Calculations on SiHMe3 adsorbed on hydroxylated wurtzite ZnO(0001), with 5.6 bridging OH per nm² (0.92 intact molecules per nm²) with r²SCAN+rVV10 (remark: the slab has an unscreened polarization field; at best metastable, as a reacted form is lower in r2SCAN+rVV10) yield a shortest non-bonded adsorbate H to surface Zn distance of 2.43 Å.